DFT results

## V2CrFe (Fm-3m), +3% shear strain between [110] and [001]
hybrid DFT (HSE06) results
calculated bandgap: 0.0 eV

## Au3Se4Ta (Imm2, orthorhombic)
PET-OMat-S (machine-learned potential) results
remark: doubtful: it relaxed to a cell whose proportions differ from the given one's by over 8%
formation enthalpy: -0.2 eV atom⁻¹